amorphous InGaZnO4 quenched at 3 K/ps, Zn atom (neighbours O at 1.87, 1.92 and 2.01 Å; H at 1.65 Å; nearest metal Zn at 2.87 Å; 1.65 Å from the defect) at an O vacancy holding two H (charge 0; as two H on metals; the missing O was bonded to 2 In, 1 Ga and 1 Zn; nearest metals Ga at 1.7 Å, Zn at 2.0 Å, In at 2.2 Å, In at 2.6 Å and Zn at 3.3 Å) by HSE06 ΔSCF on r²SCAN geometries (remark: not checked against measurements; a learned potential made the glass) -> zinc 2p core-level binding energy minus its mean value in the film without defects 0.18 eV